First-principles data

formula & method & E_vac − EF [eV] \\
\hline
A15 IrCr3(110) & DFT (r2SCAN) & 4.04 \\